DFT results

Within RPBE, diffusion of Ag along the (112̄2)[11̄00] symmetric tilt GB in hcp Ru (remark: the same calculation in r2SCAN missed its lab check) is found to have an energy of the substitutional Ag above the most stable state of Ag there of 0.00 eV and an energy of the pair of substitutional Ag and a vacancy on Ru sites above the most stable state of Ag there of 1.73 eV.